the reaction SiCl3OCH(CH2N(CH3)2)(CH3)* → dmap* + SiCl3* on Ni-terminated δ-Ni2Si(100) (axes b < a < c), dmap: 1-dimethylamino-2-propoxide by rev-vdW-DF2 (remark: it probably has a faster way to split; DFT didn't follow the whole path) -> stretched O-Si bond length in the TS geometry (bond breaking) 2.59 angstrom, modulus of the imaginary harmonic frequency of the transition structure on a rigid slab 139 cm^-1, net Bader charge of the adsorbate at the transition state -0.64 e, ZPE correction to the forward barrier -0.05 eV
free-standing (001) slab of monoclinic (P21/c) HfO$_{2}$ with 3 cation layers, uncovered surfaces by LDA on r²SCAN+rVV10 geometries (remark: not checked against measurements; it may have no barrier to the lower form; only metastable) -> surface energy (mean of both faces) 2.16 J/m^2, excess energy over the monoclinic bulk crystal (space group P21/c) 1184.9 meV per cation, magnitude of the vacuum-level step across the film 0.25 eV
unmodified gold (111), ordered monolayer of the thiol C2H6S (R-SH → RS* + ½ H2, R = ethyl), 5.49 molecules/nm², 2 per cell by BEEF-vdW on rev-vdW-DF2 geometries (remark: this kind of calculation missed its lab check; without the metal adatoms that real thiolates bind; such changes were mostly too negative; without the herringbone reconstruction) -> work function shift ΔΦ on coating -1.27 eV
bare Mo(110), reaction Cu(acac)2 → Cu(acac)* + acac* (dissociative adsorption), 1.12 nm² cell by r²SCAN+rVV10 (remark: crowded by its periodic images; the saddle covers only a later part of the step; the saddle may be that of another motion) -> QTAIM (Bader) charge of the reacting Mo atom at the transition state 0.40 e, QTAIM (Bader) charge of the reacting Cu atom at the transition state 0.56 e
Si(111), with one CH3 on each top Si atom, recoil ejection of Si from the surface, kick along the outward normal to the Si atom, which has 4 Si-Si bonds to the surface and lies 3.09 Å below the highest atom, 1.15 nm² cell at 0 K by r2SCAN meta-GGA -> mean length of its Si-Si bonds to the surface (before the kick) 2.36 Å
bare Cu(111), WCl5 adsorbed, 0.88 nm² cell by r²SCAN+rVV10 -> adsorption energy of the intact molecule, negative when bound -2.83 eV
gas-phase abstraction Ru(C2H5)Cp(CO)2 + NH2 → Ru(C2H4)Cp(CO)2 + NH3 by transition-state theory with Eckart tunneling on PW6B95-D3(BJ)//ωB97X-D3(BJ) (remark: not checked against measurements) -> log10 of the high-pressure-limit rate constant (cm³ molecule⁻¹ s⁻¹) at 100 °C -14.8, log10 of the high-pressure-limit rate constant (cm³ molecule⁻¹ s⁻¹) at 200 °C -14.6, log10 of the high-pressure-limit rate constant (cm³ molecule⁻¹ s⁻¹) at 300 °C -14.4, log10 of the high-pressure-limit rate constant (cm³ molecule⁻¹ s⁻¹) at 400 °C -14.2
(101)-oriented α-cristobalite SiO$_{2}$ with a single-silanol surface concentration of 4.9 × 10¹⁴ cm⁻², surface Si atom (bonded to 3 O, and to C of the adsorbate; 1.4 Å below the adsorbate-free surface's top heavy atom) beside reacted CF2 (turned into CHF2O (with OH from the slab, on Si)), adsorption density 0.61 nm⁻² by r²SCAN+rVV10 (remark: other products may be lower) -> minimum Si–O bond length 1.61 angstrom, longest Si-O bond distance 1.62 angstrom, bond length between surface Si and adsorbate C 1.91 angstrom
InGaZnO$_{4}$ (amorphous), O atom (bonded to 1 Ga and 3 Zn; 3.15 Å from the defect) at an O vacancy (charge 0; the missing O was bonded to 3 In and 1 Zn; nearest metals In at 1.7 Å, Zn at 1.7 Å, In at 2.3 Å, In at 2.6 Å and Ga at 3.6 Å) by LAK on r²SCAN geometries (remark: such values missed their lab check; a learned potential made the glass) -> ¹⁷O C_Q -2.84 MHz
4H-silicon carbide in No. 186, N at an interstitial site (N$_{\mathrm{i}}$), 4H polytype, neutral, 1 unpaired electron, 1e20 defects/cm³ by r²SCAN + T-matrix and Boltzmann transport (remark: this method missed its lab check; leaves out scattering by the defect's spin or reorientation) -> average defect scattering rate of 2 THz phonons from the force-constant difference alone 0.17 ns⁻¹, average defect scattering rate of 3 THz phonons from the force-constant difference alone 1.1 ns⁻¹, average defect scattering rate of 4 THz phonons from the force-constant difference alone 4.7 ns⁻¹, average defect scattering rate of 6 THz phonons from the force-constant difference alone 66 ns⁻¹, average defect scattering rate of 8 THz phonons from the force-constant difference alone 100 ns⁻¹, average defect scattering rate of 12 THz phonons from the force-constant difference alone 66 ns⁻¹
gas-phase dissociative ionization e⁻ + BH3(NCMe) → BH2(NCMe) + H⁺ + 2 e⁻, NCMe: acetonitrile by ωB97M-V//ωB97X-D3(BJ) (remark: not checked against measurements) -> thermodynamic threshold energy at 0 K 16.65 eV
otherwise H-covered In0.25Ga0.75N(0001), reaction CH3* + H* → CH4(g) (recombinative desorption) at two neighbouring top atoms (Ga-CH3 and Ga-H), H on three top atoms in four, 1.11 nm² cell by transition-state theory on HSE06-D3(BJ)//r²SCAN+rVV10 (remark: r2SCAN+rVV10 missed its lab check on barriers; one random arrangement of the alloy) -> decadic logarithm of the kinetic constant for passing over the barrier, k in s⁻¹, at 700 °C 0.2, decadic logarithm of the kinetic constant for passing over the barrier, k in s⁻¹, at 900 °C 2.5, decadic logarithm of the kinetic constant for passing over the barrier, k in s⁻¹, at 1100 °C 4.1
perovskite CaTiO$_{3}$ with 1 Ti replaced by Hf in a supercell of 8 formula units, stress-free, space group P1, pseudocubic axes a ≤ b ≤ c by DFT-LDA (remark: the same calculation in PBEsol on the r2SCAN+rVV10 structure missed its lab check) -> clamped-ion permittivity ε$_{∞}$,a 5.99, relative permittivity at optical frequencies for E ∥ b 6.03, high-frequency dielectric constant along c 5.99
β-silicon nitride in No. 176, P on the Si site (P$_{\mathrm{Si}}$), charge state +1, Cs symmetry by HSE06 at r²SCAN's lattice -> interatomic distance d_P–N from the defect P, averaged over 4 adjacent N atoms 1.659 angstrom
cubic zirconium nitride in No. 225, Mn on the N site (Mn$_{\mathrm{N}}$), chemical potentials bounded by the elemental phases or spontaneous vacancy formation, competing compounds not considered by r2SCAN meta-GGA (remark: not checked against measurements) -> solution energy of Mn under Zr-rich conditions, relative to bulk Mn 4.13 eV, solution energy of Mn under N-rich conditions, relative to bulk Mn 6.35 eV
α-Al2O3 in R-3c, Ni migration by the interstitial mechanism, path: the lowest for long-range travel, charge 0 by GGA-PBEsol (remark: not checked against measurements) -> barrier height for migration 1.49 eV, ΔV$_{m}$ (> 0 if the migration barrier rises under compression) 4.9 Å³, strain derivative of the migration barrier for biaxial strain in the (001) plane (tensile positive) -171 meV/%, min. dE_m/dε over orientations (uniaxial stress ∥ [100], tensile ε > 0) -106 meV/%, maximum strain derivative of the migration barrier over orientations, uniaxial stress along [100] (tensile strain positive) -9 meV/%